DFT results

AgBC₄N₄ (P4̄3m); SevenNet-l3i5 (machine-learned potential); average volume per atom: 19.4 Å3/atom
Al₅RhY (P4/mmm); HSE06; formation energy per atom: -0.74 eV atom⁻¹
YFe2BSi (I4mm), (100) surface, 3.7 Å film; HSE06; DOS within ~0.2 eV of E_F: 0.428 states/eV per atom; maximum local spin moment: 2.812 μ_B
Cu₃Ni₈ (C2/m), neutral Nᵢ, 33-atom cell; r2SCAN; DOS within ~0.4 eV of E_F: 1.024 states/eV per atom; spin polarization around the Fermi energy: -58.76 %; total spin moment m_s of the cell: 11.63 μ_B; maximum local spin moment: 0.752 μ_B
Zn₂NBr (Pna2₁), (1 0 0) surface plane, 9.3 Å film; PBEsol; IP: 5.72 eV
cubic perovskite SrSiO₃, Ir_Sr, 1 in 8; r2SCAN; total spin moment m_s of the cell: 3 μ_B; maximum local spin moment: 2.380 μ_B
gamma-VH₂ (Fm3̄m), neutral v_H, 24-atom cell; LDA; DOS within ~0.4 eV of E_F: 0.480 states/eV per atom
ReVMo₂S₈ (Cm), N_S (site 6 of 8), 1 in 16; vdW-DF-cx; DOS within ~0.4 eV of E_F: 0.294 states/eV per atom
WAs2 (C2/m), Ta substituting for W, 25% Ta; r2SCAN; DOS within ~0.4 eV of E_F: 0.415 states/eV per atom
Ga₂InPAs₂ (Cm), neutral P_As (next to 3 Ga and 1 In), 36-atom cell, from the pure elements; PBEsol; formation energy: -0.10 eV
MnB2 (P6/mmm), Ga substituting for B, 1 in 16; HSE06; DOS within ~0.4 eV of E_F: 0.073 states/eV per atom; total spin moment m_s of the cell: 0.000 μ_B; maximum local spin moment: 3.280 μ_B
InAl5 (P4/mmm), (110) surface, 4.2 Å film; HSE03; theoretical E_g: 0.00 eV
Cu₈Ti (I4/mmm), (1 0 0) surface plane, 7.7 Å film; PBEsol; surface energy: 1.81 J/m^2
NiCs₂Cl₅ (I4mm), (1 0 0) surface plane, 14.4 Å film; HISS; IP: 7.95 eV
Ga₄Pd₄Y₃ (C2/m), Sn_Ga, 1 in 12; r2SCAN; DOS within ~0.4 eV of E_F: 0.521 states/eV per atom
Ta₃B₄ (Immm), Nb_Ta (12-fold site), 1 in 15; HSE06; DOS within ~0.4 eV of E_F: 0.231 states/eV per atom
Zr2PtGe2 (C2/m), (001) surface, 17.4 Å film; PBEsol; DOS within ~0.2 eV of E_F: 0.666 states/eV per atom
TlCs₂As (Amm2), (0 1 0) surface plane, 5.6 Å film; HSE06; theoretical E_g: 0.87 eV
Pb₂Cs₂STe₂ (C2/m), (0 1 0) surface plane, 7.9 Å film; r2SCAN; theoretical E_g: 1.92 eV
Sn₂SrTe₃ (Immm); MACE-MPA-0 (machine-learned potential); softest optical mode frequency at q = 0 (negative if unstable): -44.61 1/cm
Al₂Zn₂Ca, film, in (100) orientation,, about 8 Å thick, with Ga for the outermost Al; PBEsol (remark: doubtful); DOS within ~0.2 eV of E_F: 0.436 states/eV per atom
LiH₂AsOF₆ (Imma), Mn_Li, 1 in 4; PBEsol; total spin moment m_s of the cell: 4 μ_B; maximum local spin moment: 4.009 μ_B
Pd₂LaCaAs₂ (P3̄m1), (112̄0) surface plane, 6.4 Å film; r2SCAN; work function φ: 4.09 eV
CoFeTa₄ (I422), neutral Hᵢ, 24-atom cell, from the pure elements; MACE-MPA-0 (machine-learned potential); formation energy: -0.27 eV